| Crystal | Symmetry | System | Method | Remark | Result |
|---|---|---|---|---|---|
| the gas-phase protolysis ReF6 + (CH3)3CNH2 → Re((CH3)3CNH)F5 + HF | - | - | PBE0-D3(BJ)//ωB97X-D3(BJ) | the same calculation in ωB97M-V missed its lab check on activation energies; strong spin-orbit coupling is left out | activation enthalpy at 298 K (from separated reactants, doublet path) 40.8 kJ/mol |
| [Au(C2H4NO2)(OH)]- in aqueous media | - | linear, singlet, ligand bound by 1 amine N; ligand, in any protonation state: glycinate | ωB97M-V/SMD//B3LYP-D4 with no outer waters | - | Wiberg bond order from Au to the ligand's amine N 0.39; Wiberg bond order from Au to hydroxide 0.43 |
| Ga2O3 with an amorphous structure | - | O atom (bonded to 3 Ga; 2.93 Å from the defect) at an O vacancy holding one H (charge +1; as H on metal; the missing O was bonded to 3 Ga; nearest metals Ga at 1.9 Å, Ga at 1.9 Å, Ga at 2.2 Å, Ga at 3.2 Å and Ga at 3.4 Å) | LAK on r2SCAN geometries | such values missed their lab check; a learned potential made the glass | quadrupole coupling C_Q of ¹⁷O 6.30 MHz |
| wurtzite ZnO | P63mc, No. 186 | Os_Zn, charge +1, spin 3/2, about Cs symmetry, nucleus: O with 3 Zn at 1.95 to 2.07 Å and 1 Os at 1.96 Å, 1.96 Å from the atom with the most spin, mean of 2 alike | PBEsol on HSE06 geometries | the ground state is unsure; the sign means little, as η is near 1 | quadrupole coupling eQVzz/h of ¹⁷O -1.53 MHz |
| bare TiN(100) | - | F atom (in C4F5; bonded to C; one of 4 alike) of reacted hexafluorobutadiene (split into C4F5 (on Ti) and F (on Ti)), coverage 0.86 per nm² | r2SCAN ΔSCF on r2SCAN+rVV10 geometries | not checked against measurements; other products may be lower; the hole is probably overscreened in this small cell; a charge-transfer final state, so the main line may lie higher | core-level F 1s binding-energy shift (relative to F bonded to C in gaseous C4F6, F-C 1.31 Å, after adding the adsorbate-free surface's work function) -3.38 eV; final-state (screening) part of the F 1s shift (relative to F bonded to C in gaseous C4F6, F-C 1.31 Å, after adding the adsorbate-free surface's work function) -1.56 eV |
| gaseous ZnEt2(thf) | - | name: diethyl(tetrahydrofuran)zinc | binary-encounter-Bethe (BEB) theory on G0W0 levels//ωB97X-D3(BJ) | not checked against measurements | total electron-impact ionization cross section at 70 eV 28.0 Å²; total electron-impact ionization cross section at 100 eV 27.6 Å²; total electron-impact ionization cross section at 200 eV 22.6 Å²; total electron-impact ionization cross section at 500 eV 13.7 Å²; total electron-impact ionization cross section at 1000 eV 8.50 Å² |
| InF3(01-12) facet | - | ligand transfer F* + HI → I* + HF, which hands I to a top In atom (originally bonded to 6 F), in-plane supercell area: 1.17 nm2 | transition-state theory on rev-vdW-DF2//r2SCAN+rVV10 | r2SCAN+rVV10 missed its lab check on barriers | log10 of the rate of crossing the barrier in s⁻¹ (from the gas at 1 Torr, per free site, 350 °C) 4.4; log10 of the rate constant of crossing the barrier in s⁻¹ (from the adsorbed state, 150 °C) 11.2; log10 of the rate constant of crossing the barrier in s⁻¹ (from the adsorbed state, 250 °C) 11.5; log10 of the rate constant of crossing the barrier in s⁻¹ (from the adsorbed state, 350 °C) 11.7 |
| reaction Cu(hfac)(vtms)* + H* → Cu(vtms)* + Hhfac* on Cu(111) | - | Hhfac: hexafluoroacetylacetone (enol), hfac: hexafluoroacetylacetonate, vtms: vinyltrimethylsilane, SiC5H12 | optB88-vdW//rev-vdW-DF2 | the same calculation in rev-vdW-DF2 missed its lab check; the saddle is only one stage's, and another may be higher; DFT didn't follow the whole path | activation barrier from the separately adsorbed reactants 0.93 eV |
| Si-terminated NbSi2(10-12) with 6.5 Br per nm² preadsorbed plus a further adsorbed Br atom | - | periodic surface cell of 1.53 square nanometres | RPBE//rev-vdW-DF2 | the same calculation in rev-vdW-DF2 missed its lab check on clean surfaces; the surface itself rearranges | adsorption energy (negative if bound) -1.68 eV; change in adsorption energy from the clean surface (positive if weaker) 1.05 eV |
| amorphous In-Ga-Zn oxide (In:Ga:Zn = 3:1:2) | - | O atom (bonded to 2 In and 2 Ga; 3.97 Å from the defect) at an O vacancy holding one H (charge -1; as H on metal; the missing O was bonded to 1 In and 3 Zn; nearest metals Zn at 1.7 Å, Zn at 1.9 Å, In at 2.0 Å, Zn at 2.1 Å and Zn at 3.3 Å) | LAK on r2SCAN geometries | such values missed their lab check; a learned potential made the glass; it may ionize in a larger cell; metals trap two of the electrons, and in HSE06 such forms are almost never as stable as charge +1 | quadrupole coupling C_Q of ¹⁷O 3.68 MHz |
| cleavage of the Si–N bond by H3PO4 in water for the SiF3-NHSi(CH3)3 cluster model of SiCN | - | 1 M etchant, 3 more waters treated explicitly, associative channel | ωB97M-V/C-PCM//B3LYP-D4 | this method missed its lab check | Gibbs energy of the reactant complex relative to the separated reactants (25 °C) 34.4 kJ/mol; Gibbs energy of the first intermediate relative to the separated reactants (adduct, 25 °C) 18.1 kJ/mol; Gibbs energy of the second transition state relative to the separated reactants (H transfer, 25 °C) 23.8 kJ/mol; Gibbs energy of the second intermediate relative to the separated reactants (adduct, 25 °C) -7.1 kJ/mol; Gibbs energy of the third transition state relative to the separated reactants (Si-O forms, 25 °C) 5.5 kJ/mol; Gibbs energy of the third intermediate relative to the separated reactants (adduct, 25 °C) -31.4 kJ/mol |
| splitting of surface-bound SiH2I2 into surface-bound SiH2I and I on the Co/Si-terminated (100) face of CoSi already carrying 3.4 CO adsorbates per square nanometer | - | periodic surface cell of 1.17 square nanometres | harmonic transition-state theory on RPBE//rev-vdW-DF2 | an adsorbed state may be short-lived | log10 of the forward rate constant in s⁻¹ (200 °C) 8.2; log10 of the forward rate constant in s⁻¹ (300 °C) 9.0; log10 of the forward rate constant in s⁻¹ (400 °C) 9.5 |
| the aqueous oxidation of the Si-H bond of SiH2(GeH3)-H (a cluster model of SiGe) by H2O2 with HF | - | 3 further explicit waters, etchant at 1 mol/L, its parts already together, multistep oxidation | ωB97M-V/C-PCM//B3LYP-D4 | this method missed its lab check; the change with temperature is unreliable | log10 of the Eyring rate per bond in s⁻¹ (80 °C, 1 mol/L of preassociated etchant) -9.6 |
| monoclinic HfO2 | - | La_Hf–Al_Hf, charge -1, spin 1/2, about C1 symmetry, nucleus: La with 8 O at 2.23 to 3.26 Å, part of the defect, 2.47 Å from the atom with the most spin | DD-PBE0 on HSE06 geometries | this charge is never the stable one; the isotropic part lacks core polarization | isotropic ¹³⁹La hyperfine coupling a 86.4 MHz; axial ¹³⁹La hyperfine coupling b (A∥ = a + 2b) 20.7 MHz |
| the reaction Al(CH3)3* → Al(CH3)2* + CH3* on Al-terminated D023-ZrAl3(110) | - | - | rev-vdW-DF2 | it probably has a faster way to split; further bonds break past the saddle | Al-C distance in the transition state (breaking bond) 2.56 Å; magnitude of the transition state's imaginary frequency (rigid slab) 81 cm-1; net Bader charge on the adsorbate in the transition state -1.19 e; zero-point correction to the forward barrier -0.01 eV |
| wurtzite AlN | - | N_i–S_N, charge 0, Cs symmetry, local vibrational mode: the 2nd highest of 2 | PBEsol at r2SCAN's lattice | may lie within the host's longitudinal optical band | harmonic wavenumber (72-site cell, one k-point) 906 cm-1 |
| a shorted capacitor of polar (Pca21) Hf0.5Zr0.5O2 (001) between Mo(110) electrodes | - | 8 cation planes thick, ordered alloy, bcc Mo strained to fit the film, abrupt single-domain model, polarization counted from cubic fluorite, with Ta in place of all the outermost cations and 1/2 O added for each outermost cation at its top interface, at the bottom electrode | TASK on r2SCAN+rVV10 geometries | the same calculation in r2SCAN+rVV10 missed its lab check; includes any change in the interface's bonding | change in the electron barrier on polarization switching (pointing away from the electrode minus toward it) 0.10 eV |
| WC | P-6m2 | free-standing 1.28 nm thick (0001) film, 9 atomic layers, both faces W-terminated, with 6.8 H atoms/nm² adsorbed in an ordered layer on the top face | r²SCAN | - | density of states at the Fermi level (per atom of the conductor) 0.261 states/(eV atom) |
| Cl adsorbed on clean ZrN(100), coverage 19.1 nm⁻² | - | reaction 1/2 Cl2(g) → Cl(surface), in-plane supercell area: 0.84 nm2 | rev-vdW-DF2//r2SCAN+rVV10 | not checked against measurements; a rebuilt layer, which a real surface needn't reach; its electronic state is in doubt; the slab may be too thin | mean reaction energy (from zero up to this coverage) -2.12 eV; mean reaction energy (from 14.3 per nm² up to this coverage) -2.04 eV |
| amorphous In-Ga oxide (In:Ga = 2:1) | - | In atom (bonded to 6 O at 2.09 to 2.58 Å), defect-free, quenched sample 6 | r2SCAN with semicore states | such values missed their lab check, which had only other elements; a learned potential made the glass | quadrupole coupling C_Q of ¹¹⁵In 256 MHz |
| a shorted capacitor of wurtzite Al0.67Sc0.33N (0001) between Ti-ended TiN(111) electrodes | - | 8 cation planes thick, ordered alloy with zigzag chains of the rarer cation, rock-salt TiN strained to fit the film, abrupt single-domain model, with Ru in place of the metal of the electrode's first plane at its top interface, polarized away from the top interface, planes counted from the interface that the polarization points away from | r2SCAN+rVV10 | not checked against measurements; the electrode is strained by up to 5.6%; an electrode reconstructed | mean cation Bader charge in cation plane 7 2.23 e; mean cation Bader charge in cation plane 8 1.74 e |
| hydroxylated α-cristobalite SiO2(101) with 4.9 single silanols per nm² | - | reaction O-MoCl4* + H2O2 → O-MoCl3(OOH)* + HCl (co-reactant's ligand exchange; following O-H* + MoCl5 → O-MoCl4* + HCl; the grafted Mo is bonded to one O of the surface), 1.63 nm² simulation cell | HSE06-D3(BJ)//r2SCAN+rVV10 with a ωB97M-V cluster correction | r2SCAN+rVV10 missed its lab check on barriers; a lower path may exist; other bonds change too; the saddle may be that of another motion | reverse barrier (from the adsorbed products) 0.18 eV; overall barrier (largest rise from any state to a later one, desorption included) 1.17 eV |
| additional Cl atom in a-Ti42Si8N50 | - | average over structural realizations, tunnelling omitted | r2SCAN + harmonic transition-state theory | not checked against measurements; a most stable site has a host atom moved to another place, and a lower one may have been missed; the glass itself settled at a site, which makes this unsure; a site's energy may be too low, if the glass itself settled; the glass itself settled at a saddle, which makes this unsure; mostly host atoms move at a saddle, so the prefactor is poor; for H in metallic glasses such barriers are mostly above the measured ones; a learned potential made the glass; may be off by several orders of magnitude | log10 of the diffusivity in m²/s (25 °C) -76.2; log10 of the diffusivity in m²/s (100 °C) -62.2; log10 of the diffusivity in m²/s (400 °C) -37.6 |
| clean GaSb (110) facet | - | neutral Bi atom on Sb's site, 1.58 nm² simulation cell | RPBE//r2SCAN+rVV10 | r2SCAN+rVV10 missed its lab check | segregation energy from the sixth atomic layer to the top atomic layer (negative if favourable) -0.31 eV; segregation energy from the sixth atomic layer to the second atomic layer (negative if favourable) -0.04 eV; segregation energy from the sixth atomic layer to the third atomic layer (negative if favourable) -0.05 eV; segregation energy from the sixth atomic layer to the fourth atomic layer (negative if favourable) -0.01 eV |
| a single Ag adatom on monolayer 1T-PtS2 | - | - | transition-state theory on r2SCAN+rVV10 | this method missed its lab check on barriers; may depend on the cell and k-mesh | rate per path of hopping in the easiest direction (25 °C) 3.3e+08 s⁻¹; rate per path of hopping in the easiest direction (100 °C) 1.8e+09 s⁻¹; rate per path of hopping in the easiest direction (250 °C) 1.2e+10 s⁻¹; rate per path of hopping in the easiest direction (400 °C) 3.5e+10 s⁻¹ |
| 4H-SiC | P63mc, No. 186 | O_i–Si_C, 4H polytype, charge -1, spin 1/2, on the hexagonal site of C, about Cs symmetry, nucleus: O with 4 Si at 1.82 to 1.90 Å, part of the defect, 1.82 Å from the atom with the most spin | HSE06 | this charge is never the stable one | principal ¹⁷O hyperfine value (smallest in size) -60.5 MHz; principal ¹⁷O hyperfine value (middle in size) -61.4 MHz; principal ¹⁷O hyperfine value (largest in size) -135 MHz; core-polarization part of the isotropic ¹⁷O hyperfine coupling 20.4 MHz |
| gaseous Ni(OH)(acac) | - | name: (acetylacetonato)(hydroxo)nickel | G0W0@ωB97X-D3(BJ)//ωB97X-D3(BJ) | not checked against measurements | binding energy of occupied level 13 (counted from the highest, with levels of like energy grouped) 12.0 eV; binding energy of occupied level 14 (counted from the highest, with levels of like energy grouped) 12.4 eV; binding energy of occupied level 15 (counted from the highest, with levels of like energy grouped) 12.8 eV; binding energy of occupied level 16 (counted from the highest, with levels of like energy grouped) 12.9 eV; binding energy of occupied level 17 (counted from the highest, with levels of like energy grouped) 13.3 eV; binding energy of occupied level 18 (counted from the highest, with levels of like energy grouped) 13.4 eV |
| decomposition of Ni(CH2CHCH2)2* to Ni(CH2CHCH2)(CH2CHCH)* + H* on Al/Ni-terminated NiAl(110) preloaded with 10.7 H/nm² | - | periodic surface cell of 0.94 square nanometres | RPBE//rev-vdW-DF2 | the layer rearranges into a higher form than its reference, and a lower one may exist | energy of the transition state relative to the gas-phase reactant 2.25 eV; energy of the transition state less that on the clean surface, both relative to the gas 0.95 eV |
| GeH3-H + H3O⁺(aq) (acid hydrolysis, Ge–H cleavage) | - | 3 additional explicit water molecules, 1 M etchant, direct pathway without adduct formation | ωB97M-V/SMD//B3LYP-D4 | this method missed its lab check; ωB97M-V's barriers for Ge and SiGe are far above those from measured etch rates | gas-phase electronic part of the Gibbs energy barrier at 25 °C 84.8 kJ/mol; continuum solvation part of the Gibbs energy barrier at 25 °C 11.8 kJ/mol; zero-point part of the Gibbs energy barrier at 25 °C 3.9 kJ/mol; thermal enthalpy part of the Gibbs energy barrier at 25 °C -2.8 kJ/mol; entropic (-TΔS) part of the Gibbs energy barrier at 25 °C 46.6 kJ/mol |
| reaction Hf(NH3)Cp2Cl* → Hf(NH3)Cp2* + Cl* on Hf/N-terminated HfN(100) | - | - | RPBE//rev-vdW-DF2 | - | activation barrier from the adsorbed reactant 0.65 eV |
| the reactant complex of the gas-phase protolysis InCl2F + HF → InClF2 + HCl | - | singlet | ωB97X-D3(BJ) | - | entropy at 298 K and 1 bar relative to the separated reactants -114.4 J/(mol K); total Hirshfeld charge on the first reactant's atoms -0.12 e |
| amorphous In-Ga-O with In:Ga = 1:5 | - | O atom (of those within 4 Å) whose 1s level changes most at an O vacancy (charge 0) | r2SCAN with half a core hole | such values missed their lab check; a learned potential made the glass; some sites include a lasting rearrangement of the glass | onset of the O K-edge absorption (where the cross-section reaches 0.25 Mb, with 1 eV broadening, calibrated to ZnO's measured peak, mean over 32 sites) 532.08 eV; onset of the O K-edge absorption (where the cross-section reaches 0.25 Mb, with 1 eV broadening, calibrated to ZnO's measured peak, lowest of 32 sites) 531.11 eV; onset of the O K-edge absorption (where the cross-section reaches 0.25 Mb, with 1 eV broadening, calibrated to ZnO's measured peak, highest of 32 sites) 533.06 eV; scatter (1σ) of the onset of the O K-edge absorption (over 32 sites) 0.55 eV; onset of the O K-edge absorption (where the cross-section reaches 0.25 Mb, with 1 eV broadening, calibrated to ZnO's measured peak, mean over the 4 sites where it's bonded to 2 Ga) 531.68 eV; onset of the O K-edge absorption (where the cross-section reaches 0.25 Mb, with 1 eV broadening, calibrated to ZnO's measured peak, mean over the 15 sites where it's bonded to 3 Ga) 532.31 eV |